[DFT-LDA] Ti4TaN4 (space group I4/m), Vac(Ta)^0 center, periodic cell with 36 atoms: electronic DOS in a window of about ±0.4 eV centered on the Fermi energy = 0.406 states/eV per atom
[r²SCAN] Ta2Mo (space group P-3m1): electronic DOS in a window of about ±0.4 eV centered on the Fermi energy = 0.947 states/eV per atom
[r²SCAN] CoAu5In4(0 1 0) slab (space group Cm), 8.8 Å slab: electronic DOS in a window of about ±0.2 eV centered on the Fermi energy = 0.363 states/eV per atom, spin polarization around the Fermi energy = -13.49 %, maximum atom-resolved spin moment = 1.967 μB
[v2-sregTM] AcLaS4(0 1 0) slab (space group Cm), 7.7 Å slab: E_vac − E_VBM = 4.45 eV
[GGA-PBEsol] Sr3Au2Sn2Pb2 (space group Cm): atomic volume = 28.7 Å³ per atom
[r²SCAN+SOC] Fr2RbNbTe4 (space group I-42m), (100) surface, 9.2 Å film (remark: doubtful: it includes the strain energy of another functional's geometry): surface energy per unit area = 0.14 J/m2
[DFT-LDA] In4Ga3P2As5 (space group R3m), Vac(As)^0 center (site 1 of 5), periodic cell with 42 atoms (remark: doubtful: the moment doesn't fit the electron count, so bands are partly filled on this k-mesh): total magnetic moment per cell = 0.700 μB, maximum atom-resolved spin moment = 0.146 μB
[HSE06+D3(BJ)] TiSn2Pt2Se10 (space group C2/m), 2D form, thickness of 2 layers: E_vac − E_VBM = 6.05 eV
[HSE] rock-salt InAs (space group Fm-3m), neutral Ag interstitial, 32-atom cell, In-rich (remark: doubtful: it includes the strain energy of another functional's geometry): formation energy E_f = 0.30 eV
[DFT-LDA] ordered Zr0.5Ti0.5NbGe (space group Fmm2): electronic DOS in a window of about ±0.4 eV centered on the Fermi energy = 0.575 states/eV per atom
[GGA-PBEsol] Mn3Sn (space group P63/mmc), (10-10) surface, 9.3 Å film (remark: doubtful): mean NN distance = 2.422 Å, extent of the slab's atomic coordinates along the surface normal = 8.102 Å, shortest interatomic distance = 2.295 Å
[r²SCAN+SOC] In3Ga3S8 (space group Imm2), neutral Ga vacancy (6-fold site), 28-atom cell: electronic DOS in a window of about ±0.4 eV centered on the Fermi energy = 0.096 states/eV per atom
[DFT-LDA] Cs4TlCl5 (space group I4) (remark: doubtful): electron effective mass = 0.88 m₀
[HSE] monoclinic ZrO2, Pt(Zr) center, 1-in-8 replacement: substitutional energy = 10.36 eV
[r²SCAN] WRuO4 (space group Cmmm), (100) surface, 6.8 Å film: electronic DOS in a window of about ±0.2 eV centered on the Fermi energy = 0.749 states/eV per atom
[vdW-DF-cx] Ge2Si5 (space group Cm): computed largest eigenvalue gap in the neighborhood of the Fermi level = 0.458 eV, computed gap between the highest occupied and lowest unoccupied levels = 0.458 eV